gaseous Mo(MeCp), name: (methylcyclopentadienyl)molybdenum; G0W0@ωB97X-D3(BJ)//ωB97X-D3(BJ) (remark: not checked against measurements); BE of occupied level 7 (levels counted from the highest, degeneracies grouped) 9.2 eV; BE of occupied level 8 (levels counted from the highest, degeneracies grouped) 9.6 eV; BE of occupied level 9 (levels counted from the highest, degeneracies grouped) 12.3 eV; BE of occupied level 10 (levels counted from the highest, degeneracies grouped) 12.6 eV; BE of occupied level 11 (levels counted from the highest, degeneracies grouped) 12.7 eV; BE of occupied level 12 (levels counted from the highest, degeneracies grouped) 13.2 eV
gaseous BBr3(py), name: tribromo(pyridine)boron; G0W0@ωB97X-D3(BJ)//ωB97X-D3(BJ); BE of occupied level 7 (levels counted from the highest, degeneracies grouped) 12.4 eV; BE of occupied level 8 (levels counted from the highest, degeneracies grouped) 12.8 eV; BE of occupied level 9 (levels counted from the highest, degeneracies grouped) 13.5 eV; BE of occupied level 10 (levels counted from the highest, degeneracies grouped) 14.5 eV; BE of occupied level 11 (levels counted from the highest, degeneracies grouped) 14.9 eV; BE of occupied level 12 (levels counted from the highest, degeneracies grouped) 15.6 eV
gaseous W(CO)5(PMe3), name: pentacarbonyl(trimethylphosphine)tungsten; G0W0@ωB97X-D3(BJ)//ωB97X-D3(BJ) (remark: not checked against measurements); BE of occupied level 7 (levels counted from the highest, degeneracies grouped) 14.3 eV; BE of occupied level 8 (levels counted from the highest, degeneracies grouped) 14.7 eV; BE of occupied level 9 (levels counted from the highest, degeneracies grouped) 14.9 eV; BE of occupied level 10 (levels counted from the highest, degeneracies grouped) 15.1 eV; BE of occupied level 11 (levels counted from the highest, degeneracies grouped) 15.2 eV; BE of occupied level 12 (levels counted from the highest, degeneracies grouped) 15.2 eV
gaseous Hf(NMe2)4, name: tetrakis(dimethylamido)hafnium (TDMAH); G0W0@ωB97X-D3(BJ)//ωB97X-D3(BJ) (remark: not checked against measurements); BE of occupied level 7 (levels counted from the highest, degeneracies grouped) 13.6 eV; BE of occupied level 8 (levels counted from the highest, degeneracies grouped) 14.8 eV; BE of occupied level 9 (levels counted from the highest, degeneracies grouped) 15.2 eV; BE of occupied level 10 (levels counted from the highest, degeneracies grouped) 15.4 eV; BE of occupied level 11 (levels counted from the highest, degeneracies grouped) 15.8 eV; BE of occupied level 12 (levels counted from the highest, degeneracies grouped) 19.6 eV
gaseous Mo(CO)2(PF3), name: dicarbonyl(trifluorophosphine)molybdenum; G0W0@ωB97X-D3(BJ)//ωB97X-D3(BJ) (remark: not checked against measurements); BE of occupied level 7 (levels counted from the highest, degeneracies grouped) 14.9 eV; BE of occupied level 8 (levels counted from the highest, degeneracies grouped) 15.2 eV; BE of occupied level 9 (levels counted from the highest, degeneracies grouped) 15.3 eV; BE of occupied level 10 (levels counted from the highest, degeneracies grouped) 15.5 eV; BE of occupied level 11 (levels counted from the highest, degeneracies grouped) 16.8 eV; BE of occupied level 12 (levels counted from the highest, degeneracies grouped) 17.9 eV
gaseous SiH3Et, name: ethylsilane; G0W0@ωB97X-D3(BJ)//ωB97X-D3(BJ); BE of occupied level 7 (levels counted from the highest, degeneracies grouped) 17.7 eV
gaseous Pt(acac), name: (acetylacetonato)platinum; G0W0@ωB97X-D3(BJ)//ωB97X-D3(BJ) (remark: not checked against measurements); BE of occupied level 7 (levels counted from the highest, degeneracies grouped) 9.1 eV; BE of occupied level 8 (levels counted from the highest, degeneracies grouped) 9.2 eV; BE of occupied level 9 (levels counted from the highest, degeneracies grouped) 9.3 eV; BE of occupied level 10 (levels counted from the highest, degeneracies grouped) 10.8 eV; BE of occupied level 11 (levels counted from the highest, degeneracies grouped) 11.3 eV; BE of occupied level 12 (levels counted from the highest, degeneracies grouped) 11.6 eV
gaseous TaCl4(OH), name: tetrachloro(hydroxo)tantalum; G0W0@ωB97X-D3(BJ)//ωB97X-D3(BJ) (remark: not checked against measurements); BE of occupied level 7 (levels counted from the highest, degeneracies grouped) 13.4 eV; BE of occupied level 8 (levels counted from the highest, degeneracies grouped) 13.8 eV; BE of occupied level 9 (levels counted from the highest, degeneracies grouped) 14.3 eV; BE of occupied level 10 (levels counted from the highest, degeneracies grouped) 14.6 eV; BE of occupied level 11 (levels counted from the highest, degeneracies grouped) 14.6 eV; BE of occupied level 12 (levels counted from the highest, degeneracies grouped) 18.5 eV
gaseous IrOF, name: fluorooxoiridium; G0W0@ωB97X-D3(BJ)//ωB97X-D3(BJ) (remark: not checked against measurements); BE of occupied level 7 (levels counted from the highest, degeneracies grouped) 31.3 eV; BE of occupied level 8 (levels counted from the highest, degeneracies grouped) 37.4 eV
gaseous SiEtF, name: ethylfluorosilicon; G0W0@ωB97X-D3(BJ)//ωB97X-D3(BJ); BE of occupied level 7 (levels counted from the highest, degeneracies grouped) 15.8 eV; BE of occupied level 8 (levels counted from the highest, degeneracies grouped) 18.0 eV
gaseous 4-NCC6H4NH2, name: 4-aminobenzonitrile; G0W0@ωB97X-D3(BJ)//ωB97X-D3(BJ); BE of occupied level 7 (levels counted from the highest, degeneracies grouped) 14.0 eV; BE of occupied level 8 (levels counted from the highest, degeneracies grouped) 14.0 eV; BE of occupied level 9 (levels counted from the highest, degeneracies grouped) 15.1 eV; BE of occupied level 10 (levels counted from the highest, degeneracies grouped) 15.5 eV; BE of occupied level 11 (levels counted from the highest, degeneracies grouped) 15.6 eV; BE of occupied level 12 (levels counted from the highest, degeneracies grouped) 17.6 eV
gaseous Au(PF3), name: (trifluorophosphine)gold; G0W0@ωB97X-D3(BJ)//ωB97X-D3(BJ) (remark: not checked against measurements); BE of occupied level 7 (levels counted from the highest, degeneracies grouped) 14.8 eV; BE of occupied level 8 (levels counted from the highest, degeneracies grouped) 15.2 eV; BE of occupied level 9 (levels counted from the highest, degeneracies grouped) 16.6 eV; BE of occupied level 10 (levels counted from the highest, degeneracies grouped) 17.0 eV; BE of occupied level 11 (levels counted from the highest, degeneracies grouped) 18.1 eV; BE of occupied level 12 (levels counted from the highest, degeneracies grouped) 19.4 eV
gaseous Fe(acac)2, name: bis(acetylacetonato)iron; G0W0@ωB97X-D3(BJ)//ωB97X-D3(BJ) (remark: not checked against measurements); BE of occupied level 7 (levels counted from the highest, degeneracies grouped) 10.4 eV; BE of occupied level 8 (levels counted from the highest, degeneracies grouped) 10.6 eV; BE of occupied level 9 (levels counted from the highest, degeneracies grouped) 10.8 eV; BE of occupied level 10 (levels counted from the highest, degeneracies grouped) 11.1 eV; BE of occupied level 11 (levels counted from the highest, degeneracies grouped) 11.2 eV; BE of occupied level 12 (levels counted from the highest, degeneracies grouped) 11.6 eV
gaseous Ti(NCO)4, name: tetrakis(isocyanato)titanium; G0W0@ωB97X-D3(BJ)//ωB97X-D3(BJ) (remark: not checked against measurements); BE of occupied level 7 (levels counted from the highest, degeneracies grouped) 18.1 eV; BE of occupied level 8 (levels counted from the highest, degeneracies grouped) 18.3 eV; BE of occupied level 9 (levels counted from the highest, degeneracies grouped) 28.9 eV; BE of occupied level 10 (levels counted from the highest, degeneracies grouped) 34.4 eV
gaseous BH(NMe2), name: (dimethylamido)hydridoboron; G0W0@ωB97X-D3(BJ)//ωB97X-D3(BJ) (remark: not checked against measurements); BE of occupied level 7 (levels counted from the highest, degeneracies grouped) 14.4 eV; BE of occupied level 8 (levels counted from the highest, degeneracies grouped) 14.7 eV; BE of occupied level 9 (levels counted from the highest, degeneracies grouped) 16.0 eV; BE of occupied level 10 (levels counted from the highest, degeneracies grouped) 16.2 eV; BE of occupied level 11 (levels counted from the highest, degeneracies grouped) 17.5 eV; BE of occupied level 12 (levels counted from the highest, degeneracies grouped) 21.6 eV
gaseous VEt4, name: tetraethylvanadium; G0W0@ωB97X-D3(BJ)//ωB97X-D3(BJ) (remark: not checked against measurements); BE of occupied level 7 (levels counted from the highest, degeneracies grouped) 12.7 eV; BE of occupied level 8 (levels counted from the highest, degeneracies grouped) 12.9 eV; BE of occupied level 9 (levels counted from the highest, degeneracies grouped) 13.1 eV; BE of occupied level 10 (levels counted from the highest, degeneracies grouped) 14.2 eV; BE of occupied level 11 (levels counted from the highest, degeneracies grouped) 14.5 eV; BE of occupied level 12 (levels counted from the highest, degeneracies grouped) 15.1 eV
gaseous SiHEt3, name: triethylsilane; G0W0@ωB97X-D3(BJ)//ωB97X-D3(BJ); BE of occupied level 7 (levels counted from the highest, degeneracies grouped) 13.8 eV; BE of occupied level 8 (levels counted from the highest, degeneracies grouped) 14.5 eV; BE of occupied level 9 (levels counted from the highest, degeneracies grouped) 15.0 eV; BE of occupied level 10 (levels counted from the highest, degeneracies grouped) 15.6 eV; BE of occupied level 11 (levels counted from the highest, degeneracies grouped) 16.4 eV
gaseous TaO2(OH), name: hydroxodioxotantalum; G0W0@ωB97X-D3(BJ)//ωB97X-D3(BJ) (remark: not checked against measurements); BE of occupied level 7 (levels counted from the highest, degeneracies grouped) 13.2 eV; BE of occupied level 8 (levels counted from the highest, degeneracies grouped) 13.7 eV; BE of occupied level 9 (levels counted from the highest, degeneracies grouped) 17.7 eV; BE of occupied level 10 (levels counted from the highest, degeneracies grouped) 27.1 eV; BE of occupied level 11 (levels counted from the highest, degeneracies grouped) 31.2 eV
gaseous AlBrI, name: bromoiodoaluminium; G0W0@ωB97X-D3(BJ)//ωB97X-D3(BJ) (remark: not checked against measurements); BE of occupied level 7 (levels counted from the highest, degeneracies grouped) 12.1 eV; BE of occupied level 8 (levels counted from the highest, degeneracies grouped) 13.8 eV; BE of occupied level 9 (levels counted from the highest, degeneracies grouped) 14.3 eV; BE of occupied level 10 (levels counted from the highest, degeneracies grouped) 21.3 eV; BE of occupied level 11 (levels counted from the highest, degeneracies grouped) 24.1 eV
gaseous MoS3, name: molybdenum trisulfide; G0W0@ωB97X-D3(BJ)//ωB97X-D3(BJ) (remark: not checked against measurements); BE of occupied level 7 (levels counted from the highest, degeneracies grouped) 20.6 eV; BE of occupied level 8 (levels counted from the highest, degeneracies grouped) 21.0 eV
gaseous CrO2(OH)(OiPr), name: hydroxo(isopropoxo)dioxochromium; G0W0@ωB97X-D3(BJ)//ωB97X-D3(BJ) (remark: not checked against measurements); BE of occupied level 7 (levels counted from the highest, degeneracies grouped) 13.4 eV; BE of occupied level 8 (levels counted from the highest, degeneracies grouped) 13.7 eV; BE of occupied level 9 (levels counted from the highest, degeneracies grouped) 14.0 eV; BE of occupied level 10 (levels counted from the highest, degeneracies grouped) 14.1 eV; BE of occupied level 11 (levels counted from the highest, degeneracies grouped) 14.5 eV; BE of occupied level 12 (levels counted from the highest, degeneracies grouped) 14.7 eV
gaseous SiMe2(OSiMe3)2, name: octamethyltrisiloxane; G0W0@ωB97X-D3(BJ)//ωB97X-D3(BJ); BE of occupied level 7 (levels counted from the highest, degeneracies grouped) 12.4 eV; BE of occupied level 8 (levels counted from the highest, degeneracies grouped) 13.1 eV; BE of occupied level 9 (levels counted from the highest, degeneracies grouped) 13.4 eV; BE of occupied level 10 (levels counted from the highest, degeneracies grouped) 13.6 eV; BE of occupied level 11 (levels counted from the highest, degeneracies grouped) 13.8 eV; BE of occupied level 12 (levels counted from the highest, degeneracies grouped) 14.2 eV
gaseous CF3COMe, name: 1,1,1-trifluoroacetone; G0W0@ωB97X-D3(BJ)//ωB97X-D3(BJ); BE of occupied level 7 (levels counted from the highest, degeneracies grouped) 16.5 eV; BE of occupied level 8 (levels counted from the highest, degeneracies grouped) 17.3 eV; BE of occupied level 9 (levels counted from the highest, degeneracies grouped) 17.4 eV; BE of occupied level 10 (levels counted from the highest, degeneracies grouped) 18.3 eV
gaseous Se(SH), name: (sulfanyl)selenium; G0W0@ωB97X-D3(BJ)//ωB97X-D3(BJ) (remark: not checked against measurements); BE of occupied level 7 (levels counted from the highest, degeneracies grouped) 12.8 eV; BE of occupied level 8 (levels counted from the highest, degeneracies grouped) 14.9 eV; BE of occupied level 9 (levels counted from the highest, degeneracies grouped) 19.9 eV; BE of occupied level 10 (levels counted from the highest, degeneracies grouped) 20.7 eV; BE of occupied level 11 (levels counted from the highest, degeneracies grouped) 24.6 eV
gaseous Si(NEt2)(OMe)2, name: (diethylamido)dimethoxosilicon; G0W0@ωB97X-D3(BJ)//ωB97X-D3(BJ) (remark: not checked against measurements); BE of occupied level 7 (levels counted from the highest, degeneracies grouped) 11.8 eV; BE of occupied level 8 (levels counted from the highest, degeneracies grouped) 11.9 eV; BE of occupied level 9 (levels counted from the highest, degeneracies grouped) 12.3 eV; BE of occupied level 10 (levels counted from the highest, degeneracies grouped) 12.4 eV; BE of occupied level 11 (levels counted from the highest, degeneracies grouped) 12.5 eV; BE of occupied level 12 (levels counted from the highest, degeneracies grouped) 13.1 eV
gaseous ZrOF2, name: difluorooxozirconium; G0W0@ωB97X-D3(BJ)//ωB97X-D3(BJ) (remark: not checked against measurements); BE of occupied level 7 (levels counted from the highest, degeneracies grouped) 26.3 eV; BE of occupied level 8 (levels counted from the highest, degeneracies grouped) 34.3 eV; BE of occupied level 9 (levels counted from the highest, degeneracies grouped) 35.5 eV; BE of occupied level 10 (levels counted from the highest, degeneracies grouped) 39.1 eV; BE of occupied level 11 (levels counted from the highest, degeneracies grouped) 39.8 eV
gaseous SnF2I, name: difluoroiodotin; G0W0@ωB97X-D3(BJ)//ωB97X-D3(BJ) (remark: not checked against measurements); BE of occupied level 7 (levels counted from the highest, degeneracies grouped) 14.5 eV; BE of occupied level 8 (levels counted from the highest, degeneracies grouped) 14.9 eV; BE of occupied level 9 (levels counted from the highest, degeneracies grouped) 15.1 eV; BE of occupied level 10 (levels counted from the highest, degeneracies grouped) 15.5 eV; BE of occupied level 11 (levels counted from the highest, degeneracies grouped) 17.2 eV; BE of occupied level 12 (levels counted from the highest, degeneracies grouped) 17.7 eV
gaseous W(C6H6)(CO)2, name: (benzene)dicarbonyltungsten; G0W0@ωB97X-D3(BJ)//ωB97X-D3(BJ) (remark: not checked against measurements); BE of occupied level 7 (levels counted from the highest, degeneracies grouped) 15.0 eV; BE of occupied level 8 (levels counted from the highest, degeneracies grouped) 15.3 eV; BE of occupied level 9 (levels counted from the highest, degeneracies grouped) 15.5 eV; BE of occupied level 10 (levels counted from the highest, degeneracies grouped) 16.5 eV; BE of occupied level 11 (levels counted from the highest, degeneracies grouped) 17.6 eV; BE of occupied level 12 (levels counted from the highest, degeneracies grouped) 17.8 eV
gaseous dioxane, name: 1,4-dioxane; G0W0@ωB97X-D3(BJ)//ωB97X-D3(BJ); BE of occupied level 7 (levels counted from the highest, degeneracies grouped) 14.1 eV; BE of occupied level 8 (levels counted from the highest, degeneracies grouped) 15.6 eV; BE of occupied level 9 (levels counted from the highest, degeneracies grouped) 16.3 eV; BE of occupied level 10 (levels counted from the highest, degeneracies grouped) 16.5 eV; BE of occupied level 11 (levels counted from the highest, degeneracies grouped) 17.3 eV; BE of occupied level 12 (levels counted from the highest, degeneracies grouped) 19.5 eV
gaseous Pt(CO)2(NCMe), name: (acetonitrile)dicarbonylplatinum; G0W0@ωB97X-D3(BJ)//ωB97X-D3(BJ) (remark: not checked against measurements); BE of occupied level 7 (levels counted from the highest, degeneracies grouped) 14.0 eV; BE of occupied level 8 (levels counted from the highest, degeneracies grouped) 15.7 eV; BE of occupied level 9 (levels counted from the highest, degeneracies grouped) 15.7 eV; BE of occupied level 10 (levels counted from the highest, degeneracies grouped) 16.3 eV; BE of occupied level 11 (levels counted from the highest, degeneracies grouped) 16.9 eV; BE of occupied level 12 (levels counted from the highest, degeneracies grouped) 17.3 eV
gaseous TiF(NH3), name: amminefluorotitanium; G0W0@ωB97X-D3(BJ)//ωB97X-D3(BJ) (remark: not checked against measurements; a ground state's spin is unsure); BE of occupied level 7 (levels counted from the highest, degeneracies grouped) 29.7 eV; BE of occupied level 8 (levels counted from the highest, degeneracies grouped) 32.9 eV; BE of occupied level 9 (levels counted from the highest, degeneracies grouped) 39.2 eV
gaseous Se(OH)(OiPr), name: hydroxo(isopropoxo)selenium; G0W0@ωB97X-D3(BJ)//ωB97X-D3(BJ); BE of occupied level 7 (levels counted from the highest, degeneracies grouped) 13.9 eV; BE of occupied level 8 (levels counted from the highest, degeneracies grouped) 13.9 eV; BE of occupied level 9 (levels counted from the highest, degeneracies grouped) 15.2 eV; BE of occupied level 10 (levels counted from the highest, degeneracies grouped) 15.5 eV; BE of occupied level 11 (levels counted from the highest, degeneracies grouped) 16.2 eV; BE of occupied level 12 (levels counted from the highest, degeneracies grouped) 17.2 eV